DFT results

B2 NiMn(110), 4.1 Å thick by WC → work function 4.40 eV